Formula, Symmetry, System, Theory, Result
corundum-type Cr2O3, -, bands: r2scan, DFT-r2SCAN, width W of the frontier d bands 2.33 eV; strongest hopping in the frontier d bands 0.371 eV; spread of the frontier d orbitals' levels 0.24 eV
F3Mo, "R-3c, No. 167", -, DFT-PBEsol, width W of the frontier d bands 1.41 eV; strongest hopping in the frontier d bands 0.202 eV; spread of the frontier d orbitals' levels 0.08 eV
F9Mn2Rb3, "C2, No. 5", bands: r2scan, DFT-r2SCAN, width W of the frontier d bands 2.33 eV; strongest hopping in the frontier d bands 0.164 eV; spread of the frontier d orbitals' levels 1.84 eV
AlCrO3, "R-3, No. 148", -, DFT-PBEsol, width W of the frontier d bands 1.41 eV; strongest hopping in the frontier d bands 0.394 eV; spread of the frontier d orbitals' levels 0.09 eV
CuSe2O5, C2/c, bands: r2scan, DFT-r2SCAN, width W of the frontier d bands 0.85 eV; strongest hopping in the frontier d bands 0.162 eV; spread of the frontier d orbitals' levels 0.00 eV
Ca2MoO4, C2/m, -, DFT-PBEsol, width W of the frontier d bands 1.55 eV; strongest hopping in the frontier d bands 0.279 eV; spread of the frontier d orbitals' levels 0.31 eV
β-TiBr3, P63/mcm, bands: r2scan, DFT-r2SCAN, width W of the frontier d bands 3.48 eV; strongest hopping in the frontier d bands 0.598 eV; dimensions in which the strong hoppings join the ions 1; spread of the frontier d orbitals' levels 1.54 eV
Cl3CrRb, "P4/mbm, No. 127", -, DFT-PBEsol, width W of the frontier d bands 2.87 eV; strongest hopping in the frontier d bands 0.371 eV; spread of the frontier d orbitals' levels 1.04 eV
AgF2, "Pbca, No. 61", bands: r2scan, DFT-r2SCAN, width W of the frontier d bands 1.75 eV; strongest hopping in the frontier d bands 0.208 eV; spread of the frontier d orbitals' levels 0.00 eV
monoclinic CuF2, P21/c, -, DFT-PBEsol, width W of the frontier d bands 1.40 eV; strongest hopping in the frontier d bands 0.129 eV; spread of the frontier d orbitals' levels 0.00 eV
LiO3Ru, "R3c, No. 161", bands: r2scan, DFT-r2SCAN, width W of the frontier d bands 2.64 eV; strongest hopping in the frontier d bands 0.361 eV; spread of the frontier d orbitals' levels 0.22 eV
CsCuF3, "C2/c, No. 15", bands: r2scan, DFT-r2SCAN, width W of the frontier d bands 0.18 eV; strongest hopping in the frontier d bands 0.016 eV; spread of the frontier d orbitals' levels 0.00 eV
CrF6K2Mg, "P4/mmm, No. 123", bands: r2scan, DFT-r2SCAN, width W of the frontier d bands 4.00 eV; strongest hopping in the frontier d bands 0.299 eV; spread of the frontier d orbitals' levels 2.31 eV
Br2V, "P-3m1, No. 164", bands: r2scan, DFT-r2SCAN, width W of the frontier d bands 1.18 eV; strongest hopping in the frontier d bands 0.208 eV; spread of the frontier d orbitals' levels 0.23 eV
Cl3Ti, "P-1, No. 2", bands: r2scan, DFT-r2SCAN, width W of the frontier d bands 0.89 eV; strongest hopping in the frontier d bands 0.253 eV; spread of the frontier d orbitals' levels 0.11 eV
F6MnNa3, "P21/c, No. 14", -, DFT-PBEsol, width W of the frontier d bands 1.31 eV; strongest hopping in the frontier d bands 0.020 eV; spread of the frontier d orbitals' levels 1.23 eV
CrF3, I4132, -, DFT-PBEsol, width W of the frontier d bands 0.73 eV; strongest hopping in the frontier d bands 0.150 eV; spread of the frontier d orbitals' levels 0.00 eV
CuLi2O2, "C2/m, No. 12", -, DFT-PBEsol, width W of the frontier d bands 1.13 eV; strongest hopping in the frontier d bands 0.118 eV; spread of the frontier d orbitals' levels 0.00 eV
BeCu2O3, "I-4m2, No. 119", -, DFT-PBEsol, width W of the frontier d bands 1.47 eV; strongest hopping in the frontier d bands 0.156 eV; spread of the frontier d orbitals' levels 0.00 eV
monazite CrLaO4, -, bands: r2scan, DFT-r2SCAN, width W of the frontier d bands 0.63 eV; strongest hopping in the frontier d bands 0.075 eV; dimensions in which the strong hoppings join the ions 2; spread of the frontier d orbitals' levels 0.11 eV
F6Fe2Pb, "C2/c, No. 15", -, DFT-PBEsol, width W of the frontier d bands 1.50 eV; strongest hopping in the frontier d bands 0.180 eV; spread of the frontier d orbitals' levels 0.96 eV
CdCuH4O4, "P21, No. 4", -, DFT-PBEsol, width W of the frontier d bands 0.64 eV; strongest hopping in the frontier d bands 0.056 eV; spread of the frontier d orbitals' levels 0.00 eV
Cl4V, "P2/m, No. 10", bands: r2scan, DFT-r2SCAN, width W of the frontier d bands 1.35 eV; strongest hopping in the frontier d bands 0.128 eV; spread of the frontier d orbitals' levels 0.57 eV
F6FeLi3, "P-31c, No. 163", bands: r2scan, DFT-r2SCAN, width W of the frontier d bands 2.63 eV; strongest hopping in the frontier d bands 0.031 eV; spread of the frontier d orbitals' levels 2.52 eV
Cu2O3Zn, "I-4m2, No. 119", bands: pbesol, DFT-PBEsol, width W of the frontier d bands 1.58 eV; strongest hopping in the frontier d bands 0.161 eV; spread of the frontier d orbitals' levels 0.00 eV
O6Ru2Sr, "P-31m, No. 162", -, DFT-PBEsol, width W of the frontier d bands 2.27 eV; strongest hopping in the frontier d bands 0.361 eV; spread of the frontier d orbitals' levels 0.18 eV
Br2ITi, "Cmcm, No. 63", bands: r2scan, DFT-r2SCAN, width W of the frontier d bands 1.02 eV; strongest hopping in the frontier d bands 0.147 eV; dimensions in which the strong hoppings join the ions 2; spread of the frontier d orbitals' levels 0.12 eV
Bi2CuO4, "Pnnm, No. 58", bands: r2scan, DFT-r2SCAN, width W of the frontier d bands 0.61 eV; strongest hopping in the frontier d bands 0.095 eV; spread of the frontier d orbitals' levels 0.00 eV
CCuFKO3, "Pmc21, No. 26", bands: r2scan, DFT-r2SCAN, width W of the frontier d bands 1.68 eV; strongest hopping in the frontier d bands 0.271 eV; spread of the frontier d orbitals' levels 0.00 eV
LiMnO6Si2, "Cmce, No. 64", bands: r2scan, DFT-r2SCAN, width W of the frontier d bands 1.25 eV; strongest hopping in the frontier d bands 0.087 eV; spread of the frontier d orbitals' levels 0.88 eV
NaCuF3, Pnma, bands: r2scan, DFT-r2SCAN, width W of the frontier d bands 1.64 eV; strongest hopping in the frontier d bands 0.260 eV; dimensions in which the strong hoppings join the ions 3; spread of the frontier d orbitals' levels 0.56 eV
CsNaNi2F6, Amm2, -, DFT-PBEsol, width W of the frontier d bands 2.35 eV; strongest hopping in the frontier d bands 0.389 eV; spread of the frontier d orbitals' levels 0.82 eV